DFT results

| Formula | Space group | Case | Method | Heat-carrier mean free path (median) [nm] | Median phonon group velocity (heat-carrying modes) [km s⁻¹] | Median phonon scattering time for heat-carrying modes [ps] |
|---|---|---|---|---|---|---|
| AgCoCr4Se8 | F-43m | at 300 K | r²SCAN | 120 | 2.1 | 42 |
| KV5S8 | No. 8 | at 300 kelvin | r²SCAN | 30 | 3.0 | 9.0 |
| orthorhombic Y2TiO5 | - | at 300 kelvin | r²SCAN | 59 | 3.6 | 15 |
| Pr3Au3Sb4 | No. 220 | at 300 kelvin | r2SCAN+rVV10 | 57 | 2.0 | 24 |
| Pd2B | No. 58 | at 300 kelvin | r²SCAN | 9.7 | 2.1 | 4.8 |
| HfZr2Se6 | No. 164 | at 600 kelvin | r2SCAN+rVV10 | 26 | 2.4 | 7.8 |
| Rb2Sn(IO3)6 | R-3 | at 300 K | r²SCAN | 16 | 1.9 | 7.4 |
| Ti3Ni4Bi2Sb2 | No. 121 | at 600 kelvin | r²SCAN | 50 | 2.5 | 21 |
| LaCuSe2 | No. 10 | at 300 kelvin | r2SCAN+rVV10 | 39 | 2.0 | 17 |
| AgGaTeSe | I212121 | at 300 K | r2SCAN+rVV10 | 4.1 | 1.3 | 3.7 |
| DyCrO3 | No. 62 | at 300 kelvin | r2SCAN+U | 94 | 3.2 | 26 |
| SrFeTeO6 | No. 5 | at 300 kelvin | r2SCAN+U | 25 | 2.9 | 8.7 |
| Cr4SnSe8 | R-3m | at 300 K | r²SCAN | 20 | 1.8 | 10 |
| Ca2MnWO6 | P21/c | at 300 K | r2SCAN+U | 24 | 3.0 | 6.5 |
| ZnGaPS | No. 160 | at 300 kelvin | r²SCAN | 410 | 3.2 | 130 |
| β-MoGe2 | - | at 300 kelvin | r²SCAN | 24 | 2.7 | 11 |
| Mg2Pd3O8 | No. 12 | at 600 kelvin | r²SCAN | 45 | 3.6 | 11 |
| ZnBeSe2 | No. 33 | at 300 kelvin | r²SCAN | 170 | 2.5 | 61 |
| MnGa2SeS3 | No. 1 | at 300 kelvin | r²SCAN | 110 | 2.5 | 44 |
| Ba3In(BO3)3 | No. 148 | at 300 kelvin | r²SCAN | 41 | 2.6 | 12 |
| CuBSe2 | No. 12 | at 600 kelvin | r²SCAN | 2.7 | 1.9 | 1.5 |
| BiNiTaO6 | P42nm | at 300 K | r2SCAN+U | 39 | 2.7 | 12 |
| Mg2RhIrO6 | R3 | at 600 K | r²SCAN | 24 | 3.4 | 6.3 |
| La2N2Se | No. 15 | at 600 kelvin | r²SCAN | 10 | 2.4 | 3.7 |